First-principles data

According to PBEsol ΔSCF on r2SCAN geometries, the vacancy-Ge pair (V_O–Ge_La) in hexagonal La2O3 (P-3m1) (charge +3, on the O site with 6 La at 2.73 Å and the O site with 4 La at 2.37 to 2.45 Å, atom: O with 1 Ge at 1.78 Å and 3 La at 2.52 to 2.90 Å, 1.8 Å from the defect) (remark: such values missed their lab check) has a core-level O 1s binding-energy shift (relative to the same site in the perfect crystal) of 1.35 eV and a core-level O 1s binding-energy shift (relative to the mean over O's sites in the perfect crystal) of 1.48 eV.

At the r2SCAN meta-GGA level, the rearranged defect originating from N_Al in Nb3Al (Pm-3n) (remark: the lattice has imaginary phonons in one or more functionals; a host atom left its site as it relaxed; probably only metastable against splitting into two defects) shows a relaxation volume (216-site supercell) of -0.6 Å³, a distance from the defect atom to the nearest Nb atom of 2.01 Å, a distance from the N defect atom to the center of the site where it began of 1.09 Å and a Bader charge of the N defect atom of -1.64 e.

At the r2SCAN meta-GGA level, a Zn atom (bonded to 3 O; to 4 O without the defect; 2.25 Å from the defect) at an O vacancy holding one H (charge -1; as H on metal; the missing O was bonded to 1 In and 3 Zn; nearest metals Zn at 2.2 Å, Zn at 2.2 Å, Zn at 2.2 Å, In at 2.3 Å and Zn at 2.7 Å) in indium zinc oxide (amorphous, 1 In per 1 Zn) (remark: such values missed their lab check; a learned potential made the glass; it may ionize in a larger cell; metals trap two of the electrons, and in HSE06 such forms are almost never as stable as charge +1) shows a quadrupole coupling C_Q of ⁶⁷Zn of 21.7 MHz and a field-gradient asymmetry η of 0.61.

According to HSE06 on r2SCAN geometries, an In atom (bonded to 5 O; 3.30 Å from the defect) at an O vacancy (charge +2; the missing O was bonded to 2 In and 1 Zn; nearest metals Zn at 2.3 Å, In at 2.5 Å, In at 2.9 Å, Zn at 3.2 Å and In at 3.2 Å) in amorphous In-Zn oxide (In:Zn = 5:1) (remark: such values missed their lab check, which had only other elements; a learned potential made the glass) has a quadrupole coupling C_Q of ¹¹⁵In of 134 MHz.

At the HSE06 hybrid DFT level, the Ga-Ga pair (Ga_Mg–Ga_Mg) in MgO (charge -1, spin 1/2, about C2h symmetry, nucleus: Ga with 5 O at 2.13 to 2.44 Å, part of the defect and with the most spin, mean of 2 alike) (remark: this charge is never the stable one; the isotropic part lacks core polarization) shows a principal ⁶⁹Ga hyperfine value (smallest in size) of 5271 MHz, a principal ⁶⁹Ga hyperfine value (middle in size) of 5285 MHz and a principal ⁶⁹Ga hyperfine value (largest in size) of 5313 MHz.

At the r2SCAN on HSE06 geometries level, the C-Bi pair (C_Si–Bi_Si) in Si (charge 0, spin 1/2, about C3v symmetry, nucleus: Si with 4 Si at 2.35 to 2.36 Å, 8.14 Å from the atom with the most spin, mean of 3 alike) shows a net spin on the atom (in its Voronoi cell) of 0.015 electrons.

At the LAK on r2SCAN geometries level, an O atom (bonded to 1 Ga and 2 Zn; 3.98 Å from the defect) at an O vacancy (charge +2; the missing O was bonded to 2 Ga and 1 Zn; nearest metals Ga at 1.8 Å, Zn at 2.5 Å, Ga at 2.6 Å, Ga at 2.7 Å and Ga at 3.4 Å) in gallium zinc oxide (amorphous, 1 Ga per 1 Zn) (remark: such values missed their lab check; a learned potential made the glass; includes a lasting rearrangement of the glass) shows a quadrupole coupling C_Q of ¹⁷O of -4.21 MHz.

According to DFT (PBEsol), the band of the Si-O stretch of O bonded to Hf and Si (mixed with the Si-O stretch of OH bonded to Si; one mode per cell) at the reacting site after the step O-Hf(OMe)3* → O-HfH(OMe)2* + H2C=O (earlier: Hf(OMe)4 monomer binds at O-H and loses OMe as MeOH) on low-cristobalite SiO2(101) (single-silanol coverage: 4.9 nm⁻²) (in-plane cell area of 1.6 nm²) (remark: such values missed their lab check in r2SCAN+rVV10; another conformer than in r2SCAN+rVV10; the product may have lower forms) has a harmonic wavenumber of 997 cm-1.

At the rev-vdW-DF2 level, Al(EtCp)Cl adsorbed on Al-terminated NiAl(100) (remark: an adsorbate's ring lies on the surface, and has nearly left its metal; some starts fell apart, so it may be short-lived) shows a net Bader charge on the adsorbate of -3.15 e, a work function change on adsorption (one adsorbate per 1.0 nm²) of -0.10 eV and a highest harmonic wavenumber of the adsorbate of 2993 cm-1.

At the rev-vdW-DF2 level, an ordered monolayer of the thiol C11H22S (R-SH → RS* + H*, R = undec-10-enyl, H* on a surface anion) on unpassivated (110) face of rutile-structured SnO2 (1-molecule cell, 2.33 molecules/nm²) (remark: not checked against measurements; sensitive to the slab's thickness) shows a reaction energy per molecule (from the uncoated surface and the gas, negative if favourable) of -2.73 eV and a reaction energy per area (from the uncoated surface and the gas, negative if favourable) of -6.4 eV/nm².

According to r2SCAN+rVV10//rev-vdW-DF2, OCCHCO(ads) → CHCO(ads) + CO(ads) on Rh(100) (remark: the same calculation in rev-vdW-DF2 missed its lab check) has an activation barrier from the adsorbed reactant of 0.31 eV.

At the r2SCAN ΔSCF on r2SCAN+rVV10 geometries level, a surface Ga atom (bonded to 3 N, and to O of the adsorbate; 0.1 Å above the adsorbate-free surface's top heavy atom) beside reacted H2O (split into OH (on Ga) and H (on N)) on bare GaN(10-10) (coverage 1.01 per nm²) (remark: its lab check passed, but had no case like this; its calibration, in a metal, may not carry over; other products may be lower) shows a core-level Ga 2p3/2 binding energy (from the vacuum level of the adsorbate-free surface, calibrated to one measured line) of 1121.71 eV.